Simulation summary

Calculations on MgHfIrIn (F-43m) with optB86b-vdW yield an E_f of -0.43 eV/atom.
With HSEsol, we obtain for KMgInSb2 (P2/m) an E_f of -0.49 eV/atom.